{"compound": "CsBrF4", "space_group": "Immm", "method": "GW (G0W0 from r2SCAN)", "calculated least direct gap [eV]": 7.53, "quasiparticle weight at valence top": 0.81, "quasiparticle weight at conduction bottom": 0.83, "calculated band gap with spin-orbit coupling [eV]": 7.50, "calculated least direct gap with spin-orbit coupling [eV]": 7.50}
{"compound": "Al3Li4Ge3O12Cl sodalite", "method": "DFT-r2SCAN", "calculated least direct gap [eV]": 5.00}
{"compound": "tetragonal V4SrNa2O12", "space_group": "P4/nbm, No. 125", "method": "DFT-r2SCAN", "calculated least direct gap [eV]": 3.39}
{"compound": "monoclinic Cr4CuO12", "space_group": "C2, No. 5", "method": "DFT-HSE06", "calculated least direct gap [eV]": 1.67}